Simulation summary

Formula, Symmetry, Functional, Hole effective mass in the heaviest direction [m_0], Density of states effective mass of holes mdh [m_0], Energy separation between the highest and second-highest valence bands at the VBM k-point [eV], Closest approach in energy of the top valence band to the next lower band around the VBM [eV]
AlCmO3, R-3c, DFT (r2SCAN), 2.28, 9.38, 0.77, 0.01
SnCdTl₂Te₄, I-42m, r2SCAN+rVV10, 1.35, 0.49, 0.63, 0.54
CrWI6, R3, r2SCAN+rVV10, 2.24, 2.95, 0.43, 0.08
BiCaO₂Br, I4mm, r2SCAN+rVV10, 6.98, 8.32, 0.87, 0.39
Tl4TeO5, P-1, r2SCAN+rVV10, 1.83, 1.08, 0.66, 0.52
beta-NaFeO2-type InLiS₂, -, DFT (r2SCAN), 2.03, 2.45, 0.01, 0.00
CsCr5Se8, C2/m, DFT (r2SCAN), 10.45, 2.27, 0.25, 0.03